Formula & Symmetry & System & Functional & Remark & Result & experimental value \\
\hline
PdNi3 & P4/mmm & uniaxially strained by -2.4% along [110] & DFT (PBE) & - & lattice constant a 2.595 Å; lattice constant c 14.31 Å; density 9.735 g/cm³; mean distance to the nearest neighbour 2.506 Å; shortest distance from Ni to its first shell of neighbours 2.451 Å; longest distance from Ni to its first shell of neighbours 2.675 Å & - \\
MoTeSe & R3m & (0001) plane strained biaxially by +3% & PBE+D3(BJ) & - & strain normal to the (0001) plane -1.950 % & - \\
copper monosulfide (CuS) & P4_2/mmc & uniaxially strained by +1.5% along [110] & PBE+D4 & - & density of states within about 0.2 eV of the Fermi level 0.385 states/eV per atom; mean Fermi velocity 6.270 10⁵ m/s; energy relative to the unstrained cell -0.050 meV/atom; uniaxial stress, positive in tension -0.059 GPa & - \\
Li2TaNbO6 & R-3 & uniaxially strained by -1% along [11-20] & DFT (PBEsol) & - & lattice constant a 5.158 Å; lattice constant c 13.77 Å; density 6.059 g/cm³; mean distance to the nearest neighbour 1.976 Å; shortest distance from Ta to its first shell of neighbours 1.981 Å; longest distance from Ta to its first shell of neighbours 1.984 Å & - \\
Fe4Co2PtNi & Amm2 & -3.6% uniaxial strain along [100], other dimensions held & DFT (PBEsol) & doubtful & energy relative to the unstrained cell 15.76 meV/atom & - \\
GeSiO4 & Cmmm & -2% uniaxial strain along [100] & DFT (PBEsol) & - & computed band gap 3.15 eV & - \\
Ga5BN4As2 & P3m1 & - & PET-MAD-S 1.6 (machine-learned potential) & - & volume 13.4 Å³/atom & - \\
AuAlTi2O6 & Pmm2 & - & MACE-MPA-0 (machine-learned potential) & without LO-TO splitting & top optical phonon 941 cm-1 & - \\
BST50 (BaSrTi2O6) & Pm & +1.6% (100) biaxial strain, out-of-plane dimension fixed & DFT (PBEsol) & - & mean electron mass 0.70 m_e & - \\
SiTa & P6_3/mmc & - & SevenNet-l3i5 (machine-learned potential) & doubtful: it relaxed to a cell whose proportions differ from the given one's by over 8% & shear modulus (Hill average) 77.95 GPa; Young's modulus (Hill average) 204.3 GPa; elastic constant C11 224.1 GPa; elastic constant C12 118.0 GPa; elastic constant C13 179.9 GPa; elastic constant C33 303.6 GPa & - \\
Pb3Sn2S2Se3 & R3m & - & MACE-MPA-0 (machine-learned potential) & - & volume 28.3 Å³/atom & - \\
KBiSn2O6 & Fm-3m & - & LAK & doubtful & hole mass (harmonic mean over directions) 1.321 m_e & - \\
CrO3 & Ama2 & - & PBE+D3(BJ) & - & lowest optical phonon at the zone centre (negative if imaginary) 75.50 cm⁻¹; mean electronic relative permittivity 4.175; long-wavelength refractive index (mean over directions) 2.043 & CrO3 (Ama2): refractive index = 1.634 (film, at 193 nm) \\
Sc2GaAlO6 & R3 & on the lattice of In2GaAlO6 & SevenNet-0+D3(BJ) (machine-learned potential) & - & elastic constant C44 70.05 GPa; Poisson's ratio (Hill average) 0.288; longitudinal speed of sound in a polycrystal 7.867 km/s; transverse speed of sound in a polycrystal 4.294 km/s; elastic Debye temperature 639.9 K & - \\
ZrSi3Ge4 & Pm & - & DFT (PBE) & - & density of states within about 0.2 eV of the Fermi level 0.302 states/eV per atom & - \\
Ta3WC4 & C2/m & C2/m chemical order, 46% hetero-pairs & DFT-LDA & - & density 15.23 g/cm³; mean distance to the nearest neighbour 2.164 Å; lattice constant a 10.75 Å; lattice constant b 6.222 Å; lattice constant c 5.362 Å; β of the conventional cell 109.6 ° & - \\
2H-copper gallium oxide & - & (0001) plane strained biaxially by -1.5% & PBEsol+D3(BJ) & - & computed band gap 0.93 eV & unstrained CuGaO2 (delafossite): optical gap = 3.6 eV (direct absorption edge) \\
α-gallium(III) oxide & R-3c & - & GW (G0W0@PBE) & - & computed smallest direct gap 4.303 eV & smallest direct gap = 5.3 eV (α (corundum)) \\
PtSn4 & Ccce & -3% uniaxial strain along [001] & DFT (PBEsol) & - & density of states within about 0.2 eV of the Fermi level 0.365 states/eV per atom & - \\
MgCd2ZnO4 & Amm2 & (001) plane strained biaxially by -3.6% & MACE-MPA-0 (machine-learned potential) & - & volume 14.1 Å³/atom & - \\
Zr2Co2BiSb & R3m & - & DFT (PBEsol) & - & volume 18.7 Å³/atom & - \\
Ag4ClI3 & P3m1 & uniaxially strained by -1% along [11-20] & PBE0@PBE & - & computed band gap 2.80 eV & - \\
TaN & P63/mmc & - & PW91 & doubtful: it includes the strain energy of another functional's geometry & energy relative to the P-62m structure 264.1 meV/atom & - \\
cadmium chloride (CdCl2) & R-3m & +2% (0001) biaxial strain, out-of-plane dimension fixed & PBE+D3(BJ) & - & static permittivity 7.3 & - \\
germanium selenide (GeSe) & - & two-dimensional (2D) nanosheet, uniaxially strained by +2.4% along a shortest lattice vector, transverse dimensions unchanged & DFT-LDA & - & hole mass (harmonic mean over directions) 0.156 m_e & - \\
PbZr3O4H6 & Fm-3m & at a pressure of 12 GPa & DFT (PBEsol) & - & volume 9.8 Å³/atom & - \\
Na2NiCl4 & I4_1/amd & (001) plane strained biaxially by +3% & DFT (PBEsol) & - & strain normal to the (001) plane -3.925 % & - \\
cubic perovskite potassium lead tribromide & - & - & DFT (PBEsol) & - & bulk modulus 22 GPa & - \\
AlB3N4 & P-4m2 & (110) plane strained biaxially by +1.5% & GFN1-xTB (tight binding) & - & mean electron mass 1.79 m_e & - \\
RuCoAl2 & I4_1/amd & - & rSCAN & doubtful: it includes the strain energy of another functional's geometry & energy of formation -0.64 eV/atom & - \\
TaCo2 & Fd-3m & - & DFT-LDA & - & net moment 0.06 μB/atom & - \\
GaAl3O6 & R-3 & R-3 order with 50% unlike pairs & DFT-LDA & doubtful: it includes the strain energy of another functional's geometry & energy of formation -3.05 eV/atom & - \\